Calculated properties

When 1/2[11̄0](111) slip in Si in No. 227 (shuffle-set slip, 2×10²⁰ valence-band holes per cubic centimeter) is calculated with r2SCAN, the length of the slip vector, b is 3.850 Å.
We ran ωB97M-V//ωB97X-D3(BJ) on the Al⁺ + S + 2e⁻ channel of gas-phase AlS electron ionization (remark: not checked against measurements) and found that its 0 K thermochemical limit for the reaction is 9.82 eV.